amorphous form of InGaZnO₄, Ga atom (bonded to 5 O at 1.85 to 2.07 Å), non-defective cell, melt-quench realization 2 by LAK on r²SCAN geometries (remark: such values missed their lab check; a learned potential made the glass; the sign means little, as η is near 1) -> quadrupole interaction constant C_Q of the ⁷¹Ga nucleus -22.0 MHz
amorphous Ga-Zn-O with Ga:Zn = 5:1, Ga atom (bonded to 4 O; 3.63 Å from the defect) at an O vacancy holding two H (charge +2; as one H on metal and a hydroxyl; the missing O was bonded to 2 Ga and 2 Zn; nearest metals Ga at 1.8 Å, Zn at 2.2 Å, Ga at 2.3 Å, Zn at 2.5 Å and Ga at 3.2 Å) by r2SCAN (remark: such values missed their lab check; a learned potential made the glass) -> quadrupole interaction constant C_Q of the ⁷¹Ga nucleus 11.1 MHz, η (EFG) 0.64
amorphous mixed oxide of indium, gallium and zinc in the atomic proportions 3:1:2, Ga atom (bonded to 4 O; 3.85 Å from the defect) at an O vacancy holding two H (charge 0; as two H on metals; the missing O was bonded to 2 In, 1 Ga and 1 Zn; nearest metals In at 2.1 Å, In at 2.1 Å, Ga at 2.3 Å, Zn at 2.8 Å and Ga at 3.3 Å) by HSE06 on r²SCAN geometries (remark: such values missed their lab check; a learned potential made the glass; includes a lasting rearrangement of the glass) -> quadrupole interaction constant C_Q of the ⁷¹Ga nucleus -13.2 MHz
amorphous form of Ga₂O₃, Ga atom (bonded to 5 O; 3.79 Å from the defect) at an O vacancy holding one H (charge -1; as H on metal; the missing O was bonded to 3 Ga; nearest metals Ga at 1.6 Å, Ga at 1.9 Å, Ga at 2.4 Å, Ga at 3.2 Å and Ga at 3.5 Å) by r2SCAN (remark: such values missed their lab check; a learned potential made the glass; metals trap two of the electrons, and in HSE06 such forms are almost never as stable as charge +1) -> quadrupole interaction constant C_Q of the ⁷¹Ga nucleus 28.7 MHz, η (EFG) 0.33
amorphous mixed oxide of indium, gallium and zinc in the atomic proportions 1:3:2, Ga atom (bonded to 4 O; 2.73 Å from the defect) at interstitial H (charge +1; as a hydroxyl; nearest metals Ga at 2.4 Å, Ga at 2.5 Å, Ga at 2.5 Å, Ga at 2.7 Å and In at 3.2 Å) by HSE06 on r²SCAN geometries (remark: such values missed their lab check; a learned potential made the glass) -> quadrupole interaction constant C_Q of the ⁷¹Ga nucleus 19.0 MHz